Simulation summary

crystal  space group  method  calculated E_g [eV]
Hg1 Na2 O2  I4/mmm  G0W0 with spin-orbit coupling  3.3
Ca2 Mg1 O6 Te1  R-3  DFT (r2SCAN)  4.1
Ba1 I6 Tl4  P4/mmm  G0W0 with spin-orbit coupling  2.7
Hg1 Li3 Te3 Tl1  Pmm2  r2SCAN+rVV10  1.3
V3S4  C2/m  DFT (r2SCAN)  0.0
ScGaCl4  P2/c  hybrid DFT (HSE06)  3.8
MgCu2Si  P63/mmc  DFT (r2SCAN)  0.0
Hf2 Sb1 Zr1  I-4  DFT (r2SCAN)  0.0